Q: What does RPBE//r2SCAN+rVV10 give for the reaction Sc* + 3 F* + HBr(g) → Sc vacancy + ScF2Br(g) + HF(g) at a top Sc atom (originally bonded to 6 F) on sixfold-coordinated site on ScF₃(100) (1.62 nm² slab cell) (remark: r2SCAN+rVV10 missed its lab check on which materials etch; includes a rearrangement of the surface; the vacancy's form may be peculiar to r2SCAN+rVV10)?
A: The overall reaction energy per atom removed is 4.30 eV.

Q: What does ωB97M-V//r2SCAN+rVV10 give for the reaction Hf* + 4 F* + 2 CH3CN(g) → Hf vacancy + HfF4(CH3CN)2(g) at a top Hf atom (originally bonded to 6 F; already out on the surface, 6.3 Å from its lattice site) on HfO₂(1̄11) (monoclinic, fluorinated surface, 18.3 F/nm²) (rebuilt surface geometry, in-plane cell area 1.31 nm²) (remark: not checked against measurements; the surface has many rebuilt forms, and lower ones may exist; the surface is metastable, as it has a lower form)?
A: The overall reaction energy per atom removed is 1.23 eV.